DFT results

When Br<sub>3</sub>CaNa in #148 is calculated with r2SCAN+rVV10, the shear modulus is 9 GPa and the Young's modulus is 24 GPa.

We ran r2SCAN+U on Ir<sub>8</sub>La<sub>16</sub>MnNi<sub>7</sub>O<sub>48</sub> in #2 and found that its shear modulus is 54 GPa and its Young's modulus is 145 GPa.

When Ba<sub>24</sub>NiO<sub>40</sub>Sn<sub>7</sub> in #82 is calculated with DFT (r2SCAN), the shear modulus is 29 GPa and the Young's modulus is 72 GPa.

We ran DFT (r2SCAN) on Ru2B3 in P63/mmc and found that its shear modulus is 189 GPa and its Young's modulus is 474 GPa.

We ran r2SCAN+U on BaLi<sub>2</sub>MnO<sub>8</sub>V<sub>2</sub> in #147 and found that its shear modulus is 44 GPa and its Young's modulus is 112 GPa.

When Cu<sub>4</sub>MnTe<sub>4</sub> in #121 is calculated with DFT (r2SCAN), the shear modulus is 21 GPa and the Young's modulus is 56 GPa.

When In<sub>2</sub>IrNd in #63 is calculated with r2SCAN+rVV10, the shear modulus is 34 GPa and the Young's modulus is 92 GPa.

When ordered Hg<sub>0.25</sub>Zn<sub>0.75</sub>O in #31 is calculated with DFT (r2SCAN), the shear modulus is 29 GPa and the Young's modulus is 81 GPa.

We ran DFT (r2SCAN) on K3VO4 in I-42m and found that its shear modulus is 9 GPa and its Young's modulus is 26 GPa.

When Be<sub>3</sub>Ta in #166 is calculated with DFT (r2SCAN), the shear modulus is 152 GPa and the Young's modulus is 351 GPa.

When BaCuSi2O6 in I4/mmm is calculated with DFT (r2SCAN), the shear modulus is 32 GPa and the Young's modulus is 84 GPa.

We ran DFT (PBEsol) on GeTeZr in #129 and found that its shear modulus is 64 GPa and its Young's modulus is 159 GPa.

When HfTi2Ge in Cmcm is calculated with DFT (r2SCAN), the shear modulus is 74 GPa and the Young's modulus is 186 GPa.

When RbPt2S3 in R-3m is calculated with DFT (r2SCAN), the shear modulus is 17 GPa and the Young's modulus is 44 GPa.

We ran r2SCAN+rVV10 on TiNbTc2 in Fm-3m and found that its shear modulus is 104 GPa and its Young's modulus is 273 GPa.

We ran DFT (r2SCAN) on AlGeO3 in P-31m and found that its shear modulus is 77 GPa and its Young's modulus is 197 GPa.

We ran DFT (r2SCAN) on CsZn4As3 in P4/mmm and found that its shear modulus is 24 GPa and its Young's modulus is 59 GPa.

When LuRuO4 in P21/c is calculated with DFT (r2SCAN), the shear modulus is 86 GPa and the Young's modulus is 224 GPa.

When Bi<sub>16</sub>MoNi<sub>7</sub>O<sub>48</sub> in #12 is calculated with r2SCAN+U, the shear modulus is 67 GPa and the Young's modulus is 173 GPa.

When La<sub>3</sub>Pd<sub>4</sub> in #148 is calculated with DFT (r2SCAN), the shear modulus is 17 GPa and the Young's modulus is 47 GPa.

We ran DFT (r2SCAN) on In<sub>3</sub>Sr<sub>5</sub> in #140 and found that its shear modulus is 10 GPa and its Young's modulus is 26 GPa.

When In<sub>4</sub>LaPd in #63 is calculated with r2SCAN+rVV10, the shear modulus is 34 GPa and the Young's modulus is 89 GPa.

When Mg<sub>6</sub>O<sub>8</sub>Ti in #225 is calculated with DFT (r2SCAN), the shear modulus is 109 GPa and the Young's modulus is 263 GPa.

When AlAs<sub>3</sub>GeZn in #8 is calculated with r2SCAN+rVV10, the shear modulus is 43 GPa and the Young's modulus is 108 GPa.